| formula | case | functional | remark | minimum principal static relative permittivity | intermediate principal static dielectric constant | highest principal value of the static permittivity tensor |
|---|---|---|---|---|---|---|
| Ruddlesden-Popper-type Ca₂ZrO₄ | (001) film at -2% biaxial strain, space group Pbca, the ideal Ruddlesden-Popper cell's axes a ≤ b, single domain at 0 K and fixed strain | DFT (LDA) | not checked against measurements | 16.5 | 21.6 | 24.0 |